DFT results

## CsHNaP in No. 156
DD-r²SCANH results
calculated widest gap near the Fermi level: 2.769 eV
calculated gap between filled and empty levels: 2.769 eV

## InCuFe2Se4 in I-42m, neutral Fe vacancy, 32-atom cell
HSE06 hybrid DFT results
calculated widest gap near the Fermi level: 1.289 eV
calculated gap between filled and empty levels: 1.289 eV
net spin moment of the cell: 6 μB
largest spin moment on one atom: 3.849 μB

## 15R-SiC in R3m
RS-DDH results
calculated widest gap near the Fermi level: 2.983 eV
calculated gap between filled and empty levels: 2.983 eV
measured: band gap 3.0 eV (15R, indirect)

## Ca4Al5NiO13 in P-42c, middle pair
r²SCAN+rVV10 results
calculated widest gap near the Fermi level: 1.760 eV
calculated gap between filled and empty levels: 1.760 eV